First-principles data

- cobalt mononitride (CoN) (space group #216): LDA density of states within about 0.2 eV of the Fermi level 0.691 states/eV per atom, mean Fermi velocity 5.123 10⁵ m/s
- RuCuGa2 (space group P4/mmm), on the lattice of RuIrGa2: LDA density of states within about 0.2 eV of the Fermi level 0.494 states/eV per atom, mean Fermi velocity 5.349 10⁵ m/s
- Sr2Ga3Al4Si (space group #115): r2SCAN+rVV10 density of states within about 0.2 eV of the Fermi level 0.203 states/eV per atom
- Ca2RhNiGe2 (space group #115): HSE06 density of states within about 0.2 eV of the Fermi level 0.666 states/eV per atom, elastic constant C11 90.16 GPa, elastic constant C12 -1.47 GPa, elastic constant C13 53.79 GPa, elastic constant C33 85.03 GPa, elastic constant C44 39.17 GPa
- Pd3Se2 (space group #155), at 5 GPa: HSE06 density of states within about 0.2 eV of the Fermi level 0.279 states/eV per atom
- WRu2Zn (space group #225): r2SCAN density of states within about 0.2 eV of the Fermi level 0.119 states/eV per atom
- MoCu3 (space group #59), with the lattice vectors of MoNi3: HSE06 density of states within about 0.2 eV of the Fermi level 0.454 states/eV per atom
- MgCu4In (space group #216): HSE06 density of states within about 0.2 eV of the Fermi level 0.389 states/eV per atom
- PtNiSi2 (space group #26), with the lattice vectors of CoNiSi2: HSE06 density of states within about 0.2 eV of the Fermi level 0.165 states/eV per atom
- LaHfCu2 (space group #123), with the lattice vectors of LaHfRh2: PBEsol density of states within about 0.2 eV of the Fermi level 1.061 states/eV per atom, mean Fermi velocity 3.605 10⁵ m/s, Drude plasma energy (mean over directions) 5.334 eV, Drude plasma energy (in the basal plane) 5.486 eV, Drude plasma energy (along c) 5.016 eV, resistivity times mean free path, ρλ (mean over directions) 8.653 10⁻¹⁶ Ω m²
- MgSc2Hf (space group #123): LDA density of states within about 0.2 eV of the Fermi level 1.149 states/eV per atom, mean Fermi velocity 2.002 10⁵ m/s
- InNiSb (space group #216): r2SCAN density of states within about 0.2 eV of the Fermi level 0.338 states/eV per atom, mean Fermi velocity 7.575 10⁵ m/s, Drude plasma energy (mean over directions) 5.084 eV, resistivity times mean free path, ρλ (mean over directions) 14.98 10⁻¹⁶ Ω m²
- Mg3ZrAu4 (space group Im-3m): rSCAN density of states within about 0.2 eV of the Fermi level 0.578 states/eV per atom
- Zr4CuZn (space group P4/mmm), on the lattice of Ti4CuZn: OFR2 density of states within about 0.2 eV of the Fermi level 0.776 states/eV per atom
- Al4N3P (space group #156): HSE06 density of states within about 0.2 eV of the Fermi level 0.018 states/eV per atom, shear modulus (Hill average) 88.89 GPa, Young's modulus (Hill average) 225.1 GPa, elastic constant C11 290.1 GPa, elastic constant C12 92.74 GPa, elastic constant C13 92.48 GPa
- In2Al3N3P2 (space group #160): optPBE-vdW density of states within about 0.2 eV of the Fermi level 0.087 states/eV per atom